Computed values

rev-vdW-DF2 gives Si(CH3)3(OH)* on W(110) a shortest bond from adsorbate O to surface W of 2.21 Å, a longest C-Si bond length within the adsorbate of 1.87 Å and a Si-O bond length within the adsorbate of 1.73 Å.